## unpassivated Si(111) surface in the 2×2 adatom–rest-atom structure, surface Si atom (bonded to 3 Si, and to C of the adsorbate; 1.0 Å below the adsorbate-free surface's top heavy atom) beside intact adsorbed acetylacetone (enol), at a coverage of 0.65/nm²
r2SCAN+rVV10 results
remark: the real surface's full reconstruction is left out; at best metastable, as a reacted form is lower
minimum Si–Si bond length: 2.34 angstrom
longest Si–Si bond length: 2.37 angstrom
bond length between surface Si and adsorbate C: 2.02 angstrom